{"formula": "cubic Ba3O12Ta4", "sg": "Im-3m", "xc": "DFT (r2SCAN)", "sunlight absorbed by an opaque piece [%]": 51, "daylight through a 10 nm film [%]": 98}